Calculated properties

Within r²SCAN+rVV10, MoPt2Se2S3Te (P1, triclinic) is found to have an enthalpy of mixing ΔH_mix from the Cm end members MoPt2Se5Te and MoPt2S5Te of -1.300 meV atom⁻¹. Within r²SCAN, MoPt2SeS4Te (P1, triclinic) (remark: doubtful: it includes the strain energy of another functional's geometry) is found to have an enthalpy of mixing ΔH_mix from the Cm end members MoPt2Se5Te and MoPt2S5Te of -4.224 meV atom⁻¹.